Calculated properties

Zr2Nb2C3 (space group R-3m), (10-14) surface / DFT-r2SCAN / surface energy: 2.4 J/m2